Calculated properties

Sr3CaY3Se8 (space group R-3m) was studied in r2SCAN+rVV10, where its plasma frequency equals 2.41 eV, its rms Fermi velocity equals 5.35 ×10⁵ m/s, its resistivity times mean free path equals 45.6 ×10⁻¹⁶ Ω m², its lowest plasma frequency equals 2.32 eV, its highest plasma frequency equals 2.45 eV and its resistivity times mean free path along best axis equals 44.5 ×10⁻¹⁶ Ω m². Within r2SCAN, Zr6RhP2 (space group P-62m) is found to have a plasma frequency of 3.18 eV, a rms Fermi velocity of 2.79 ×10⁵ m/s, a resistivity times mean free path of 14.6 ×10⁻¹⁶ Ω m², a lowest plasma frequency of 2.54 eV, a highest plasma frequency of 4.18 eV and a resistivity times mean free path along best axis of 9.10 ×10⁻¹⁶ Ω m². Pd4Pt5Ge4 (space group I4/m) was studied in r2SCAN, where its plasma frequency equals 3.74 eV, its rms Fermi velocity equals 4.59 ×10⁵ m/s, its resistivity times mean free path equals 17.8 ×10⁻¹⁶ Ω m², its lowest plasma frequency equals 3.51 eV, its highest plasma frequency equals 4.17 eV and its resistivity times mean free path along best axis equals 15.1 ×10⁻¹⁶ Ω m². Within r2SCAN, Ni2Pd5Pt2 (space group C2/m) is found to have a plasma frequency of 4.52 eV, a rms Fermi velocity of 3.17 ×10⁵ m/s, a resistivity times mean free path of 9.87 ×10⁻¹⁶ Ω m², a lowest plasma frequency of 4.10 eV, a highest plasma frequency of 4.96 eV and a resistivity times mean free path along best axis of 8.90 ×10⁻¹⁶ Ω m². Within r2SCAN, Ca2Pd2As (space group Immm) is found to have a plasma frequency of 3.69 eV, a rms Fermi velocity of 6.98 ×10⁵ m/s, a resistivity times mean free path of 27.0 ×10⁻¹⁶ Ω m², a lowest plasma frequency of 0.41 eV, a highest plasma frequency of 6.01 eV and a resistivity times mean free path along best axis of 10.8 ×10⁻¹⁶ Ω m². Mg2CuAu9 (space group P4/mmm) was studied in r2SCAN, where its plasma frequency equals 7.29 eV, its rms Fermi velocity equals 10.8 ×10⁵ m/s, its resistivity times mean free path equals 10.3 ×10⁻¹⁶ Ω m², its lowest plasma frequency equals 7.26 eV, its highest plasma frequency equals 7.37 eV and its resistivity times mean free path along best axis equals 10.3 ×10⁻¹⁶ Ω m². Within r2SCAN, Ag5Zn2 (space group C2/c) is found to have a plasma frequency of 7.49 eV, a rms Fermi velocity of 12.1 ×10⁵ m/s, a resistivity times mean free path of 11.2 ×10⁻¹⁶ Ω m², a lowest plasma frequency of 6.34 eV, a highest plasma frequency of 8.24 eV and a resistivity times mean free path along best axis of 9.42 ×10⁻¹⁶ Ω m². Ba3Zn2Al4 (space group P-6m2) was studied in r2SCAN, where its plasma frequency equals 3.11 eV, its rms Fermi velocity equals 4.75 ×10⁵ m/s, its resistivity times mean free path equals 26.9 ×10⁻¹⁶ Ω m², its lowest plasma frequency equals 0.80 eV, its highest plasma frequency equals 3.77 eV and its resistivity times mean free path along best axis equals 18.6 ×10⁻¹⁶ Ω m². Within r2SCAN, AlB2-type hafnium diboride (space group P6/mmm) is found to have a plasma frequency of 4.86 eV, a rms Fermi velocity of 10.3 ×10⁵ m/s, a resistivity times mean free path of 21.9 ×10⁻¹⁶ Ω m², a lowest plasma frequency of 4.72 eV, a highest plasma frequency of 4.92 eV and a resistivity times mean free path along best axis of 21.3 ×10⁻¹⁶ Ω m². Sc3AgN (space group P4/mbm) was studied in r2SCAN, where its plasma frequency equals 1.70 eV, its rms Fermi velocity equals 1.58 ×10⁵ m/s, its resistivity times mean free path equals 32.2 ×10⁻¹⁶ Ω m², its lowest plasma frequency equals 1.61 eV, its highest plasma frequency equals 1.87 eV and its resistivity times mean free path along best axis equals 28.5 ×10⁻¹⁶ Ω m². Within r2SCAN, SrPd2SnSi (space group P4/nmm) is found to have a plasma frequency of 4.75 eV, a rms Fermi velocity of 6.27 ×10⁵ m/s, a resistivity times mean free path of 14.5 ×10⁻¹⁶ Ω m², a lowest plasma frequency of 2.70 eV, a highest plasma frequency of 5.50 eV and a resistivity times mean free path along best axis of 10.9 ×10⁻¹⁶ Ω m². Ba2CuAu3Sb4 (space group P-4m2) was studied in r2SCAN+rVV10, where its plasma frequency equals 4.14 eV, its rms Fermi velocity equals 6.98 ×10⁵ m/s, its resistivity times mean free path equals 21.5 ×10⁻¹⁶ Ω m², its lowest plasma frequency equals 2.29 eV, its highest plasma frequency equals 4.80 eV and its resistivity times mean free path along best axis equals 16.3 ×10⁻¹⁶ Ω m². Within r2SCAN, SrAg6In4 (space group P-6) is found to have a plasma frequency of 5.49 eV, a rms Fermi velocity of 7.96 ×10⁵ m/s, a resistivity times mean free path of 13.9 ×10⁻¹⁶ Ω m², a lowest plasma frequency of 5.09 eV, a highest plasma frequency of 6.22 eV and a resistivity times mean free path along best axis of 11.9 ×10⁻¹⁶ Ω m². La2Pd3AlGe4 (space group P-4m2) was studied in r2SCAN, where its plasma frequency equals 4.37 eV, its rms Fermi velocity equals 6.42 ×10⁵ m/s, its resistivity times mean free path equals 17.3 ×10⁻¹⁶ Ω m², its lowest plasma frequency equals 2.60 eV, its highest plasma frequency equals 5.03 eV and its resistivity times mean free path along best axis equals 13.5 ×10⁻¹⁶ Ω m². Within r2SCAN, Sc2Pt3Ge2 (space group Pbam) is found to have a plasma frequency of 2.24 eV, a rms Fermi velocity of 3.82 ×10⁵ m/s, a resistivity times mean free path of 39.1 ×10⁻¹⁶ Ω m², a lowest plasma frequency of 1.55 eV, a highest plasma frequency of 2.73 eV and a resistivity times mean free path along best axis of 26.2 ×10⁻¹⁶ Ω m². Within r2SCAN, ordered Mg0.5Zn1.5Rh (space group P2_1/m) is found to have a plasma frequency of 4.20 eV, a rms Fermi velocity of 4.98 ×10⁵ m/s, a resistivity times mean free path of 15.0 ×10⁻¹⁶ Ω m², a lowest plasma frequency of 3.25 eV, a highest plasma frequency of 5.28 eV and a resistivity times mean free path along best axis of 10.7 ×10⁻¹⁶ Ω m². Within r2SCAN, Au6Zn3Ga (space group P2_1/m) is found to have a plasma frequency of 6.21 eV, a rms Fermi velocity of 9.75 ×10⁵ m/s, a resistivity times mean free path of 13.1 ×10⁻¹⁶ Ω m², a lowest plasma frequency of 5.19 eV, a highest plasma frequency of 7.36 eV and a resistivity times mean free path along best axis of 9.89 ×10⁻¹⁶ Ω m². Y3ScFe8 (space group R3m) was studied in r2SCAN, where its plasma frequency equals 3.03 eV, its rms Fermi velocity equals 2.22 ×10⁵ m/s, its resistivity times mean free path equals 16.8 ×10⁻¹⁶ Ω m², its lowest plasma frequency equals 2.98 eV, its highest plasma frequency equals 3.05 eV and its resistivity times mean free path along best axis equals 16.1 ×10⁻¹⁶ Ω m². MgCo2Ga2 (space group P4/mbm) was studied in r2SCAN, where its plasma frequency equals 2.10 eV, its rms Fermi velocity equals 2.69 ×10⁵ m/s, its resistivity times mean free path equals 33.7 ×10⁻¹⁶ Ω m², its lowest plasma frequency equals 2.02 eV, its highest plasma frequency equals 2.25 eV and its resistivity times mean free path along best axis equals 27.6 ×10⁻¹⁶ Ω m². Y3Cu2Ga (space group P-3m1) was studied in r2SCAN, where its plasma frequency equals 2.55 eV, its rms Fermi velocity equals 3.21 ×10⁵ m/s, its resistivity times mean free path equals 27.1 ×10⁻¹⁶ Ω m², its lowest plasma frequency equals 2.45 eV, its highest plasma frequency equals 2.60 eV and its resistivity times mean free path along best axis equals 25.8 ×10⁻¹⁶ Ω m². Within r2SCAN, Y2Zr3Sn4 (space group P2_1/c) is found to have a plasma frequency of 1.84 eV, a rms Fermi velocity of 2.26 ×10⁵ m/s, a resistivity times mean free path of 35.3 ×10⁻¹⁶ Ω m², a lowest plasma frequency of 1.64 eV, a highest plasma frequency of 2.06 eV and a resistivity times mean free path along best axis of 29.9 ×10⁻¹⁶ Ω m². Within r2SCAN, Ni3Cu13 (space group Amm2) is found to have a plasma frequency of 5.84 eV, a rms Fermi velocity of 5.71 ×10⁵ m/s, a resistivity times mean free path of 8.60 ×10⁻¹⁶ Ω m², a lowest plasma frequency of 5.62 eV, a highest plasma frequency of 6.10 eV and a resistivity times mean free path along best axis of 7.63 ×10⁻¹⁶ Ω m². Within r2SCAN, SrMg2Pt (space group Cmcm) is found to have a plasma frequency of 4.20 eV, a rms Fermi velocity of 5.41 ×10⁵ m/s, a resistivity times mean free path of 17.6 ×10⁻¹⁶ Ω m², a lowest plasma frequency of 3.32 eV, a highest plasma frequency of 5.08 eV and a resistivity times mean free path along best axis of 13.2 ×10⁻¹⁶ Ω m². Within r2SCAN+rVV10, Ba2Sr2Pt (space group C2/m) is found to have a plasma frequency of 1.84 eV, a rms Fermi velocity of 3.40 ×10⁵ m/s, a resistivity times mean free path of 52.6 ×10⁻¹⁶ Ω m², a lowest plasma frequency of 1.75 eV, a highest plasma frequency of 2.01 eV and a resistivity times mean free path along best axis of 44.5 ×10⁻¹⁶ Ω m².